DFT results

crystal; symmetry; method; result
Au5 Y6 Zn1; Cmmm; r²SCAN; density of states at the Fermi level with spin-orbit coupling 0.51 per eV per atom
Ni1 Rh2 W1; I4/mmm; r²SCAN; "density of states at the Fermi level with spin-orbit coupling 0.82 per eV per atom; cohesive energy E_c including the spin-orbit interaction 5.85 eV atom⁻¹"
B1 C1 W3; Cmcm; r²SCAN; "density of states at the Fermi level with spin-orbit coupling 0.38 per eV per atom; cohesive energy E_c including the spin-orbit interaction 7.44 eV atom⁻¹"
Cr1 Mg3 Pt12; P4/mmm; r²SCAN; "density of states at the Fermi level with spin-orbit coupling 0.96 per eV per atom; cohesive energy E_c including the spin-orbit interaction 4.93 eV atom⁻¹"